Simulation summary

r²SCAN+U predicts that NaFe3S2O14H6 [C2, #5] has a pressure coefficient of the band gap dE_g/dP of -20.4 meV/GPa, a calculated ∂Eg/∂(ln V) of 1.14 eV, a calculated volume deformation potential of the minimum direct band gap of 1.15 eV, a d ln M/d ln V of 0.03 and a bulk modulus of 55.6 GPa.

r2SCAN predicts that Ti8C4N [R-3m, #166] (remark: metallic, and in good metals electrons carry most of the heat) has a ratio of bulk to shear moduli (K/G) of 1.53, a speed of longitudinal sound waves of 8.58 km/s, a transverse acoustic velocity of 5.07 km/s, a Debye-averaged speed of sound of 5.62 km/s, a θ_Debye of 727 K and a minimum lattice thermal conductivity κ_min of 2.0 W m⁻¹ K⁻¹.

r2SCAN predicts that Sn3Pd2Sr3 [C2/m, #12] has an unscreened plasma energy of the conduction electrons of 3.49 eV, an unscreened plasma energy (minimum over polarisation directions) of 2.44 eV, a lowest plasmon energy of 11.26 eV, a plasmonic FOM (−Re ε/Im ε) at 633 nm of 0.42, a fraction of incident sunlight absorbed by an opaque specimen of 42 % and a visible light transmittance of a 10 nm film of 39 %.

r2SCAN gives Gd2HgC2 [C2/c] an unsigned on-site spin magnetic moment (Gd, w/ SOC) of 6.90 Bohr magnetons.